Computed values

crystal & symmetry & case & functional & remark & result & experimental value \\
\hline
Be2C & Fm-3m & -2.25% uniaxial strain along [111] & r2SCAN & - & computed band gap 1.47 eV & - \\
rhombohedral CaNTe3 & R-3, no. 148 & - & r2SCAN+D3(BJ)-ATM & - & N(E) within ~0.2 eV of EF 0.240 states/eV per atom & - \\
rhombohedral Al2BiLaO6 & R32, no. 155 & - & PBEsol & doubtful: it includes the strain energy of another functional's geometry & ΔEf -2.75 eV/atom & - \\
delta-titanium mononitride & - & - & rSCAN & - & C44 173.5 GPa; Poisson's ratio (Voigt–Reuss–Hill average) 0.235; vL (polycrystal) 10.33 km/s; transverse acoustic velocity vT in polycrystalline form 6.080 km/s; Debye temperature ΘD from the average sound velocity 948.2 K & C44 163 GPa (cubic), Poisson's ratio 0.19 (polycrystal, 298 K), longitudinal speed of sound 9.4 km/s (Brillouin scattering), transverse speed of sound 5.72 km/s (Brillouin scattering), Debye temperature 650 K \\
orthorhombic SnBa2 & Pnma, no. 62 & +4.5% uniaxial strain along [001], other dimensions held & PBE & - & elastic strain energy 9.787 meV atom⁻¹; uniaxial stress (tension positive) 1.544 GPa & - \\
In3GaSe4 & P3m1 & +1% uniaxial strain along [11-20] & SevenNet-l3i5+D3(BJ) (machine-learned potential) & - & elastic strain energy 0.401 meV atom⁻¹; uniaxial stress (tension positive) 0.446 GPa & - \\
tetragonal PbFe2BaO6 & P4/mmm, no. 123 & - & PBE & - & ρ 7.569 g/cm3; mean nearest-neighbor separation 2.116 Å; a-axis length 3.933 Å; lattice parameter c 7.832 Å; mean distance d_avg of the 12 nearest atoms from the Ba site 2.800 Å & - \\
CdRuPAs & R3m & - & PET-OMAD-S (machine-learned potential) & - & V/N 21.0 Å³ per atom & - \\
FeB-type TiSi & Pnma & - & PBE & - & V/N 14.9 Å³ per atom & - \\
tetragonal CoPtFeMn & P4mm, no. 99 & - & MACE-MPA-0 (machine-learned potential) & - & frequency of the lowest Γ-point optical mode (negative values denote imaginary frequencies) 111.1 1/cm & - \\
1T-tin(IV) sulfide & - & +1.6% biaxial strain in the (0001) plane & LDA & - & computed band gap 0.86 eV & SnS2 (P-3m1): band gap 2.1 eV (n-type) \\
Pb2ZrTiO6 & Pmm2 & - & PBE0 & - & computed band gap 4.31 eV & - \\
monoclinic ordered In0.25Ga0.25Al0.5Sb & Pm, no. 6 & -1% uniaxial strain along [001] & PBEsol & - & V/N 30.3 Å³ per atom & - \\
HfBiCl & - & sheet & PBE & - & N(E) within ~0.2 eV of EF 0.594 states/eV per atom & - \\
monoclinic AgAuNi2 & P2/m, no. 10 & - & AM05 & - & net magnetic moment μ 0.17 μ_B/atom & - \\
rubidium fluoride & - & isolated sheet, on the lattice of CsF & HSE06 & - & computed Eg (direct) 6.317 eV & - \\
alpha-NaFeO2-type LISe & R-3m, no. 166 & on the lattice of LiGdSe2 & revTPSS & - & computed Eg (direct) 1.075 eV & unstrained LiInSe2 (orthorhombic, Pna21): band gap 2.86 eV (direct) \\
hexagonal Al3CoHf2 & P63/mmc, no. 194 & - & PBE & - & largest atomic spin magnetic moment 0.650 Bohr magnetons & - \\
trigonal Al3Ga3P5As & P3m1, no. 156 & -0.5% biaxial strain in the (0001) plane & PBEsol & - & V/N 20.5 Å³ per atom & - \\
orthorhombic ordered Mg0.4Zn0.6O & Imm2, no. 44 & - & PBEsol & - & hole eff. mass (directional harmonic avg.) 1.208 m0 & - \\
trigonal Cd6S4SeTe & P3m1, no. 156 & - & PBEsol & - & bulk modulus 55 GPa & - \\
Sr2HfSnO6 & I4/m & +1% uniaxial strain along [110] & LDA & without LO-TO splitting & highest phonon wavenumber at q = 0 (without LO–TO splitting) 808 1/cm & - \\
MgMnSe2 & Cm & +0.5% biaxial strain in the (001) plane & PET-OMat-S+D3(BJ) (machine-learned potential) & - & V/N 25.3 Å³ per atom & - \\
monoclinic ordered Sn0.2Ge0.8Se0.2Te0.8 & Cm, no. 8 & +2% biaxial strain in the (010) plane, other dimensions held & PBE & - & hole eff. mass (directional harmonic avg.) 0.261 m0 & - \\